## ordered In2BiSe0.5S0.5 in F222, orthorhombic
DFT (PBEsol) results
calculated band-gap energy: 0.00 eV

## SrVSbO6 in Cm, monoclinic
MS2 results
calculated band-gap energy: 2.02 eV

## Sr2YCu3O6, (101)-oriented film, about 11 Å thick, orientation given in the ordered crystal's axes, with gold in place of the outermost copper
HSE06 hybrid DFT results
calculated band-gap energy: 0.00 eV

## Tl2PtCl6 (thallium chloroplatinate) in Fm-3m, cubic, (111) surface plane, t_film = 16.8 Å
HSE12s results
calculated band-gap energy: 3.21 eV

## Ca4Al2N in I41/amd, tetragonal
r2SCAN meta-GGA results
calculated band-gap energy: 0.00 eV

## Ba2Sc2Au2TeSe5 in Pm
N12-SX results
calculated band-gap energy: 1.06 eV

## Ba2SrZn2Ga2(11-20) surface in R-3m, rhombohedral, t_film = 11.2 Å
r2SCAN meta-GGA results
calculated band-gap energy: 0.00 eV

## HfZrIr2Ni2 in Pm
HSE06 hybrid DFT results
calculated band-gap energy: 0.00 eV